Computed values

compound  case  functional  remark  result
wurtzite GaN  Cd atom occupying a Ga lattice site neighboring a Cd atom occupying a Ga lattice site, net spin 3 μB at charge +1 and 2 μB at charge 0  r2SCAN  the spin is unsure; one charge would lose its carrier to a band; such values missed their lab check  Franck–Condon relaxation energy in charge state +1 after a vertical transition from charge state 0 0.17 eV; Huang–Rhys factor in charge state +1, starting from the geometry of charge state 0 2.5; effective phonon energy ħΩ in charge state +1, along the +1/0 configuration coordinate 25 meV; Franck–Condon relaxation energy in charge state 0 after a vertical transition from charge state +1 0.17 eV; Huang–Rhys factor in charge state 0, starting from the geometry of charge state +1 2.7; effective phonon energy ħΩ in charge state 0, along the +1/0 configuration coordinate 28 meV
α-Al2O3  F atom occupying an O lattice site neighboring an O vacancy, net spin 0 μB at charge -1 and 1 μB at charge -2  HSE06  the same atoms are lower as another defect; from an extrapolated curve; such values missed their lab check  Franck–Condon relaxation energy in charge state -2 after a vertical transition from charge state -1 1.30 eV; Huang–Rhys factor in charge state -2, starting from the geometry of charge state -1 22